Compound  Symmetry  System  Method  Result
AgCu3InBi  P-6m2, no. 187  -  r2SCAN meta-GGA  density of states within about 0.2 eV of the Fermi level 0.305 states/eV per atom
Ge3SSe5  P3m1, no. 156  on the lattice of Sn3SSe5  DFT (PBE)  density of states within about 0.2 eV of the Fermi level 0.436 states/eV per atom
TiSnNbS6  P3m1  -  DFT-LDA  density of states within about 0.2 eV of the Fermi level 0.304 states/eV per atom
RbN2  I4/mmm  -1.5% biaxial strain in the (100) plane  DFT-LDA  density of states within about 0.2 eV of the Fermi level 0.524 states/eV per atom; mean Fermi velocity 4.101 10⁵ m/s; energy relative to the unstrained cell 1.496 meV/atom; mean in-plane stress, positive in tension -1.011 GPa